DFT results

crystal & case & functional & remark & harmonic vibrational frequency [1/cm] & harmonic frequency with H replaced by D [1/cm] \\
\hline
SiO$_{2}$(101) (α-cristobalite, 4.9 single silanols/nm²) & band of the O-H stretch of hydrogen-bonded OH bonded to Si (one mode per cell) at the reacting site after the step O-H* + MoOCl4 → O-MoOCl3* + HCl, simulation cell of 1.6 nm² & r2SCAN+rVV10 & such values missed their lab check in r2SCAN+rVV10; the product may have lower forms & 3672 & 2674 \\